Computed values

formula  space group  system  method  result  expt.
Pd-In compound Pd₃In  Pmmn, No. 59  (100)-oriented surface, film 9.2 angstroms in thickness  r2SCAN meta-GGA  specific surface energy 1.30 J/m²  -
ordered ZnGeP₀.₅As₁.₅  C2, No. 5  In_Ge, 1 of 8 replaced  r2SCAN meta-GGA  a-axis length 12.53 Å; lattice constant b 5.624 Å; cell length c 5.607 Å; average distance from the dopant site to its 4 nearest neighbors 2.574 Å; relative change in volume per atom 1.353 %  -
IrCoGeSi₃  Cm, No. 8  -  PET-OMat-S (machine-learned potential)  mean atomic volume 14.8 Å³ per atom  -
PbI2  P3m1  -  HSE06 hybrid DFT  calculated minimum direct band gap 2.938 eV  PbI2 (hexagonal, P-3m1): band gap = 2.3 eV (300 K, direct)
MgS (magnesium sulfide)  P4₂/mnm, No. 136  P_S, 1 of 16 replaced  r2SCAN meta-GGA  M_tot per cell 0.998 μB; largest single-site spin moment (m_max) 0.333 μB  -
Hf4TaSe10  P-3m1  -  r2SCAN+D3(BJ)  density of states within about 0.4 eV of the Fermi energy 0.209 states/eV per atom  -
Sc₃Zr₂N₄ (scandium zirconium nitride)  R3̄m, No. 166  (101̄1)-oriented surface, film 8.3 angstroms in thickness  HSE06 hybrid DFT  work function Φ 3.67 eV  -
Zr6Zn5In  Immm  (001) surface, 13.1 Å film  GGA-PBEsol  calculated energy gap 0.00 eV  -
SnGe3Si2N8  C2/m  neutral N vacancy (next to 1 Ge, 2 Si and 1 Sn), 28-atom cell  r2SCAN meta-GGA  average displacement of first-nearest-neighbor atoms away from the defect site 0.001 Å; largest atomic shift in the host crystal 0.596 Å  -
TaPtSSe3  P3m1  neutral H interstitial, 24-atom cell  rev-vdW-DF2  density of states within about 0.4 eV of the Fermi energy 0.361 states/eV per atom  -
Ti-W compound TiW₄  I4/m, No. 87  (110)-oriented surface, film 10.0 angstroms in thickness  MS-PBEl  density of states within about 0.2 eV of the Fermi energy 0.898 states/eV per atom  -
Sr-Ca-Ag compound SrCaAg  I4mm, No. 107  -  SevenNet-0 (machine-learned potential)  mean atomic volume 34.4 Å³ per atom  -